Calculated properties

r²SCAN+U predicts that Ra₂CoNbO₆ [I4/mmm] has a mean spins with what they induce (Co) of 4 μB.
r²SCAN+U predicts that cubic Cr₃B₇O₁₃Br boracite has a mean spins with what they induce (Cr) of 4 μB.
DFT (r2SCAN) predicts that Y2Fe2Ga2C [C2/m] has a mean spins with what they induce (Fe) of 2.17 μB.
DFT (r2SCAN) predicts that Nb6VAl [Cmmm] has a mean spins with what they induce (V) of 1.32 μB.